compound  case  method  remark  stable charge with the Fermi level at the VBM of amorphous In3GaZn2O8 [e]  stable charge with the Fermi level at the CBM of amorphous In3GaZn2O8 [e]
O interstitial near the amorphous HfO2/amorphous In3GaZn2O8 interface  5.4 Å into the amorphous In3GaZn2O8 from interface 2, bonded to 2 O at charge +2, bonded to 2 In + 1 Zn at charge -2  r²SCAN  one site in one model; shallow levels aren't counted; includes a wider rearrangement of the stack; the defect moves or rebonds away from this site; its depth differs with its charge  0.00  -2
O interstitial near the amorphous Al2O3/amorphous In3GaZn2O8 interface  3.4 Å into the amorphous In3GaZn2O8 from interface 2, bonded to 1 In + 1 O + 1 Zn at charge 0, bonded to 1 In + 2 Zn at charge -2  HISS  one site in one model; shallow levels aren't counted; the defect moves or rebonds away from this site; its depth differs with its charge  0.00  -2